Simulation summary

| compound | case | functional | remark | harmonic vibrational frequency [cm^-1] |
|---|---|---|---|---|
| α-cristobalite SiO2(101) with 4.9 single silanols per nm² | band of the bend of OH bonded to Si (mixed with the Si-O stretch of OH bonded to Si; motion of the slab's own bonds; one mode per cell) at the reacting site before the step O-H* + Ru(EtCp)(dmpd) → O-Ru(EtCp)* + Hdmpd (dmpd = 2,4-dimethylpentadienyl), 1.6 nm² cell | DFT-PBEsol | such values missed their lab check in r2SCAN+rVV10 | 991 |